formula & space group & system & theory & average electron effective mass [m_e] \\
\hline
TiSnSi2O8 & P3 & - & PBEsol & 2.61 \\
ordered In0.375Ga0.375Al0.25P & C2 & - & PBEsol & 0.11 \\
ZrGeTe4 & Cmc21 & sheet, 1 layer & vdW-DF2 & 0.49 \\
KLiTaNbO6 & F-43m & - & PBE & 0.41 \\